Calculated properties

## Cu₃PO₄ in P4̄3m
PBEsol results
remark: without LO-TO splitting
ω_max(Γ): 932 cm⁻¹

## Cu₂ZnSnS₂Se₂ in Fmm2
PET-MAD-S 1.6 (machine-learned potential) results
volume per atom: 21.5 A^3/atom